Calculated properties

compound & symmetry & functional & result \\
\hline
Ni$_{2}$CoSe$_{4}$ & Cm & r²SCAN+rVV10 & spin polarisation of the current, negative for the minority spin 5 %; root-mean-square Fermi velocity 3.59 10⁵ m/s; lowest plasma frequency of any direction 2.46 eV; resistivity times mean free path 22.4 10⁻¹⁶ Ω m²; resistivity times mean free path, along the best axis 17.8 10⁻¹⁶ Ω m²; resistivity times mean free path, along the worst axis 32.4 10⁻¹⁶ Ω m² \\
ZrPd$_{7}$ & P4/mmm & r2SCAN & spin polarisation of the current, negative for the minority spin 0.00 %; lowest plasma frequency of any direction 3.32 eV; highest plasma frequency of any direction 4.27 eV; resistivity times mean free path 12.5 10⁻¹⁶ Ω m²; resistivity times mean free path, along the best axis 11.4 10⁻¹⁶ Ω m²; resistivity times mean free path, along the worst axis 15.1 10⁻¹⁶ Ω m² \\
Hf$_{2}$TiN & P6$_{3}$/mmc & r2SCAN & spin polarisation of the current, negative for the minority spin 0.00 %; lowest plasma frequency of any direction 2.93 eV; highest plasma frequency of any direction 3.61 eV; resistivity times mean free path 13.5 10⁻¹⁶ Ω m²; resistivity times mean free path, along the best axis 11.9 10⁻¹⁶ Ω m²; resistivity times mean free path, along the worst axis 18.3 10⁻¹⁶ Ω m² \\
rock salt TaC & Fm$\bar{3}$m & r2SCAN & spin polarisation of the current, negative for the minority spin 0.00 %; lowest plasma frequency of any direction 8.48 eV; highest plasma frequency of any direction 8.48 eV; resistivity times mean free path 7.0 10⁻¹⁶ Ω m²; resistivity times mean free path, along the best axis 7.0 10⁻¹⁶ Ω m²; resistivity times mean free path, along the worst axis 7.0 10⁻¹⁶ Ω m² \\
NaHf$_{3}$N$_{4}$ & P6$_{3}$/mmc & r2SCAN & spin polarisation of the current, negative for the minority spin 0.00 %; lowest plasma frequency of any direction 0.75 eV; highest plasma frequency of any direction 4.07 eV; resistivity times mean free path 26.1 10⁻¹⁶ Ω m²; resistivity times mean free path, along the best axis 17.7 10⁻¹⁶ Ω m²; resistivity times mean free path, along the worst axis 520.1 10⁻¹⁶ Ω m² \\
monoclinic MoTe$_{2}$ & - & r2SCAN & spin polarisation of the current, negative for the minority spin 0.00 %; lowest plasma frequency of any direction 1.09 eV; highest plasma frequency of any direction 1.57 eV; resistivity times mean free path 77.4 10⁻¹⁶ Ω m²; resistivity times mean free path, along the best axis 66.9 10⁻¹⁶ Ω m²; resistivity times mean free path, along the worst axis 105.0 10⁻¹⁶ Ω m² \\
Cu$_{2}$GeSe$_{4}$ & I$\bar{4}$2m & r²SCAN+rVV10 & spin polarisation of the current, negative for the minority spin 0.00 %; root-mean-square Fermi velocity 3.46 10⁵ m/s; lowest plasma frequency of any direction 3.34 eV; resistivity times mean free path 16.1 10⁻¹⁶ Ω m²; resistivity times mean free path, along the best axis 15.4 10⁻¹⁶ Ω m²; resistivity times mean free path, along the worst axis 17.6 10⁻¹⁶ Ω m² \\
ZrNbP & Pnma & r2SCAN & spin polarisation of the current, negative for the minority spin 0.00 %; lowest plasma frequency of any direction 2.90 eV; highest plasma frequency of any direction 3.38 eV; resistivity times mean free path 19.8 10⁻¹⁶ Ω m²; resistivity times mean free path, along the best axis 18.0 10⁻¹⁶ Ω m²; resistivity times mean free path, along the worst axis 23.3 10⁻¹⁶ Ω m² \\
Mg$_{2}$Ir$_{2}$Ge & Immm & r2SCAN & spin polarisation of the current, negative for the minority spin 0.00 %; lowest plasma frequency of any direction 4.19 eV; highest plasma frequency of any direction 6.84 eV; resistivity times mean free path 12.5 10⁻¹⁶ Ω m²; resistivity times mean free path, along the best axis 9.0 10⁻¹⁶ Ω m²; resistivity times mean free path, along the worst axis 19.3 10⁻¹⁶ Ω m² \\
Y5BeS4 & I4/m & r2SCAN & spin polarisation of the current, negative for the minority spin 0.00 %; lowest plasma frequency of any direction 2.54 eV; highest plasma frequency of any direction 2.72 eV; resistivity times mean free path 34.2 10⁻¹⁶ Ω m²; resistivity times mean free path, along the best axis 30.4 10⁻¹⁶ Ω m²; resistivity times mean free path, along the worst axis 36.5 10⁻¹⁶ Ω m² \\
Hf$_{2}$Ga$_{3}$ & I4/mmm & r2SCAN & spin polarisation of the current, negative for the minority spin 0.00 %; lowest plasma frequency of any direction 2.97 eV; highest plasma frequency of any direction 6.08 eV; resistivity times mean free path 10.7 10⁻¹⁶ Ω m²; resistivity times mean free path, along the best axis 8.4 10⁻¹⁶ Ω m²; resistivity times mean free path, along the worst axis 22.7 10⁻¹⁶ Ω m² \\
Rh$_{3}$In$_{2}$S$_{2}$ & R$\bar{3}$m & r²SCAN+rVV10 & spin polarisation of the current, negative for the minority spin 0.00 %; root-mean-square Fermi velocity 3.79 10⁵ m/s; lowest plasma frequency of any direction 3.08 eV; resistivity times mean free path 20.2 10⁻¹⁶ Ω m²; resistivity times mean free path, along the best axis 20.0 10⁻¹⁶ Ω m²; resistivity times mean free path, along the worst axis 20.4 10⁻¹⁶ Ω m² \\
Ti$_{2}$VPd & P4/mmm & r2SCAN & spin polarisation of the current, negative for the minority spin 0.00 %; lowest plasma frequency of any direction 2.35 eV; highest plasma frequency of any direction 3.18 eV; resistivity times mean free path 15.7 10⁻¹⁶ Ω m²; resistivity times mean free path, along the best axis 14.0 10⁻¹⁶ Ω m²; resistivity times mean free path, along the worst axis 20.6 10⁻¹⁶ Ω m² \\
Ag$_{3}$Sb & Pmmn & r2SCAN & spin polarisation of the current, negative for the minority spin 0.00 %; lowest plasma frequency of any direction 3.02 eV; highest plasma frequency of any direction 3.64 eV; resistivity times mean free path 30.3 10⁻¹⁶ Ω m²; resistivity times mean free path, along the best axis 24.4 10⁻¹⁶ Ω m²; resistivity times mean free path, along the worst axis 37.3 10⁻¹⁶ Ω m² \\
Zr4Pt2N & Fd-3m & r2SCAN & spin polarisation of the current, negative for the minority spin 0.00 %; lowest plasma frequency of any direction 1.03 eV; highest plasma frequency of any direction 1.03 eV; resistivity times mean free path 103.5 10⁻¹⁶ Ω m²; resistivity times mean free path, along the best axis 103.5 10⁻¹⁶ Ω m²; resistivity times mean free path, along the worst axis 103.5 10⁻¹⁶ Ω m² \\
CaIrSn & P4/nmm & r²SCAN+rVV10 & spin polarisation of the current, negative for the minority spin 0.00 %; root-mean-square Fermi velocity 4.67 10⁵ m/s; lowest plasma frequency of any direction 2.90 eV; resistivity times mean free path 20.4 10⁻¹⁶ Ω m²; resistivity times mean free path, along the best axis 17.9 10⁻¹⁶ Ω m²; resistivity times mean free path, along the worst axis 27.9 10⁻¹⁶ Ω m² \\
BaCo2Ge2 & I4/mmm & r2SCAN & spin polarisation of the current, negative for the minority spin 0.00 %; lowest plasma frequency of any direction 2.01 eV; highest plasma frequency of any direction 3.01 eV; resistivity times mean free path 34.8 10⁻¹⁶ Ω m²; resistivity times mean free path, along the best axis 23.3 10⁻¹⁶ Ω m²; resistivity times mean free path, along the worst axis 46.2 10⁻¹⁶ Ω m² \\
Pt$_{2}$AsSe & P$\bar{6}$m2 & r²SCAN+rVV10 & spin polarisation of the current, negative for the minority spin 0.00 %; root-mean-square Fermi velocity 7.31 10⁵ m/s; lowest plasma frequency of any direction 5.87 eV; resistivity times mean free path 8.9 10⁻¹⁶ Ω m²; resistivity times mean free path, along the best axis 6.7 10⁻¹⁶ Ω m²; resistivity times mean free path, along the worst axis 10.7 10⁻¹⁶ Ω m² \\
Sc3Cu2Ga & P-3m1 & r2SCAN & spin polarisation of the current, negative for the minority spin 0.00 %; lowest plasma frequency of any direction 3.75 eV; highest plasma frequency of any direction 4.40 eV; resistivity times mean free path 11.7 10⁻¹⁶ Ω m²; resistivity times mean free path, along the best axis 10.7 10⁻¹⁶ Ω m²; resistivity times mean free path, along the worst axis 14.4 10⁻¹⁶ Ω m² \\
Hf$_{8}$C$_{3}$N$_{4}$ & C2/m & r2SCAN & spin polarisation of the current, negative for the minority spin 0.00 %; lowest plasma frequency of any direction 3.64 eV; highest plasma frequency of any direction 4.07 eV; resistivity times mean free path 22.3 10⁻¹⁶ Ω m²; resistivity times mean free path, along the best axis 19.4 10⁻¹⁶ Ω m²; resistivity times mean free path, along the worst axis 25.8 10⁻¹⁶ Ω m² \\
HfRu$_{6}$P$_{4}$ & P$\bar{6}$m2 & r2SCAN & spin polarisation of the current, negative for the minority spin 0.00 %; lowest plasma frequency of any direction 2.20 eV; highest plasma frequency of any direction 3.86 eV; resistivity times mean free path 21.8 10⁻¹⁶ Ω m²; resistivity times mean free path, along the best axis 12.6 10⁻¹⁶ Ω m²; resistivity times mean free path, along the worst axis 34.3 10⁻¹⁶ Ω m² \\
NaTc$_{3}$As$_{2}$ & P6/mmm & r2SCAN & spin polarisation of the current, negative for the minority spin 0.00 %; lowest plasma frequency of any direction 2.62 eV; highest plasma frequency of any direction 3.85 eV; resistivity times mean free path 18.1 10⁻¹⁶ Ω m²; resistivity times mean free path, along the best axis 12.9 10⁻¹⁶ Ω m²; resistivity times mean free path, along the worst axis 22.7 10⁻¹⁶ Ω m² \\
YAgSb$_{2}$ & P4/nmm & r2SCAN & spin polarisation of the current, negative for the minority spin 0.00 %; lowest plasma frequency of any direction 1.93 eV; highest plasma frequency of any direction 5.33 eV; resistivity times mean free path 23.6 10⁻¹⁶ Ω m²; resistivity times mean free path, along the best axis 17.6 10⁻¹⁶ Ω m²; resistivity times mean free path, along the worst axis 75.7 10⁻¹⁶ Ω m² \\
NaBa3In & Cmcm & r²SCAN+rVV10 & spin polarisation of the current, negative for the minority spin 0.00 %; root-mean-square Fermi velocity 2.16 10⁵ m/s; lowest plasma frequency of any direction 0.60 eV; resistivity times mean free path 63.5 10⁻¹⁶ Ω m²; resistivity times mean free path, along the best axis 45.4 10⁻¹⁶ Ω m²; resistivity times mean free path, along the worst axis 251.4 10⁻¹⁶ Ω m² \\
Ge$_{4}$SbTe$_{5}$ & Immm & r²SCAN+rVV10 & spin polarisation of the current, negative for the minority spin 0.00 %; root-mean-square Fermi velocity 6.80 10⁵ m/s; lowest plasma frequency of any direction 4.21 eV; resistivity times mean free path 20.1 10⁻¹⁶ Ω m²; resistivity times mean free path, along the best axis 18.9 10⁻¹⁶ Ω m²; resistivity times mean free path, along the worst axis 22.2 10⁻¹⁶ Ω m² \\
spinel NiRh$_{2}$S$_{4}$ & - & r2SCAN & spin polarisation of the current, negative for the minority spin 0.00 %; lowest plasma frequency of any direction 2.12 eV; highest plasma frequency of any direction 2.12 eV; resistivity times mean free path 29.3 10⁻¹⁶ Ω m²; resistivity times mean free path, along the best axis 29.3 10⁻¹⁶ Ω m²; resistivity times mean free path, along the worst axis 29.3 10⁻¹⁶ Ω m² \\
Mo$_{5}$Ge$_{3}$ & I4/mcm & r2SCAN & spin polarisation of the current, negative for the minority spin 0.00 %; lowest plasma frequency of any direction 2.98 eV; highest plasma frequency of any direction 3.34 eV; resistivity times mean free path 17.3 10⁻¹⁶ Ω m²; resistivity times mean free path, along the best axis 14.7 10⁻¹⁶ Ω m²; resistivity times mean free path, along the worst axis 18.9 10⁻¹⁶ Ω m² \\
antiperovskite Y$_{3}$TlC & - & r2SCAN & spin polarisation of the current, negative for the minority spin 0.00 %; lowest plasma frequency of any direction 0.59 eV; highest plasma frequency of any direction 0.59 eV; resistivity times mean free path 380.9 10⁻¹⁶ Ω m²; resistivity times mean free path, along the best axis 380.9 10⁻¹⁶ Ω m²; resistivity times mean free path, along the worst axis 380.9 10⁻¹⁶ Ω m² \\
D022 HfGa3 & I4/mmm & r2SCAN & spin polarisation of the current, negative for the minority spin 0.00 %; lowest plasma frequency of any direction 5.12 eV; highest plasma frequency of any direction 5.71 eV; resistivity times mean free path 15.1 10⁻¹⁶ Ω m²; resistivity times mean free path, along the best axis 14.6 10⁻¹⁶ Ω m²; resistivity times mean free path, along the worst axis 16.2 10⁻¹⁶ Ω m² \\
BaPt$_{2}$Al & Pmmn & r2SCAN & spin polarisation of the current, negative for the minority spin 0.00 %; lowest plasma frequency of any direction 1.61 eV; highest plasma frequency of any direction 5.31 eV; resistivity times mean free path 19.4 10⁻¹⁶ Ω m²; resistivity times mean free path, along the best axis 12.5 10⁻¹⁶ Ω m²; resistivity times mean free path, along the worst axis 95.1 10⁻¹⁶ Ω m² \\
MoRu$_{3}$ & P6$_{3}$/mmc & r2SCAN & spin polarisation of the current, negative for the minority spin 0.00 %; lowest plasma frequency of any direction 4.99 eV; highest plasma frequency of any direction 6.80 eV; resistivity times mean free path 6.9 10⁻¹⁶ Ω m²; resistivity times mean free path, along the best axis 4.7 10⁻¹⁶ Ω m²; resistivity times mean free path, along the worst axis 9.1 10⁻¹⁶ Ω m² \\
Sr$_{4}$MgIn$_{3}$ & R$\bar{3}$m & r2SCAN & spin polarisation of the current, negative for the minority spin 0.00 %; lowest plasma frequency of any direction 3.91 eV; highest plasma frequency of any direction 3.96 eV; resistivity times mean free path 22.2 10⁻¹⁶ Ω m²; resistivity times mean free path, along the best axis 21.2 10⁻¹⁶ Ω m²; resistivity times mean free path, along the worst axis 22.7 10⁻¹⁶ Ω m² \\